First-principles data

Compound	Space group	System	Functional	Remark	Substitution energy [eV]
Hf3Cu4Si4	C2/m	Ga substituting for Si (3-fold site), 1 in 12	SG4	doubtful: it includes the strain energy of another functional's geometry	0.47
τ-manganese aluminum	-	Ge(Al) defect, on 1 of 16 sublattice sites	PET-OMat-S (machine-learned potential)	-	0.41
In5Al2PAs6	Imm2	Sn substituting for In (site 2 of 5), 1 in 10	SevenNet-l3i5 (machine-learned potential)	-	0.61
WAl12	Im-3, cubic	Hg(Al) defect, on 1 of 24 sublattice sites	PET-OMAD-S (machine-learned potential)	-	0.45
C54 titanium disilicide	-	Pb(Si) defect, on 1 of 24 sublattice sites	GGA-PBEsol	-	2.59
Ba2CuO3	Immm, orthorhombic	Ge(Cu) defect, on 1 of 5 sublattice sites	HSE	doubtful: it includes the strain energy of another functional's geometry	-1.99
Zr6CuGa2	P31m, trigonal	Cd(Ga) defect, on 1 of 12 sublattice sites	HSE	doubtful: the cells may differ in a second way, such as a distortion that only some of them made, so their differences needn't come from the stated change	1.55
Ca2BiSbO6	R-3, rhombohedral	Sn(Sb) defect, on 1 of 4 sublattice sites	r²SCAN	doubtful	0.91
Pt3Si	C2/m, monoclinic	Au(Pt) defect (site 1 of 3), on 1 of 24 sublattice sites	PET-OMat-S (machine-learned potential)	-	0.80
SnSbAs2	R3m, rhombohedral	Cd(Sb) defect, on 1 of 7 sublattice sites	r²SCAN+rVV10	-	-0.11
calcium pyrotantalate	C2/m, monoclinic	Hf(Ta) defect, on 1 of 6 sublattice sites	LDA	doubtful: it includes the strain energy of another functional's geometry	1.67
BeAg2SiTe4	I-4, tetragonal	Au(Ag) defect (site 1 of 2), on 1 of 16 sublattice sites	HSE	-	0.33
A15 Nb3Au	-	Y(Nb) defect, on 1 of 24 sublattice sites	r²SCAN	-	0.31
Ti3NSe	Cmcm	Br substituting for Se, 1 in 6	LDA	doubtful: it includes the strain energy of another functional's geometry	1.69
4H hexagonal silver	-	Lu(Ag) defect (site 2 of 2), on 1 of 36 sublattice sites	HSE	doubtful	-0.79
Ba2CuN2	I4/mmm, tetragonal	K(Ba) defect, on 1 of 10 sublattice sites	HSE	-	2.48